First-principles data

## perovskite LaInO₃, calcium in an interstitial position
r²SCAN results
remark: with one In atom pushed out of its site, with the framework broken
Ca binding energy (one added atom): -2.76 eV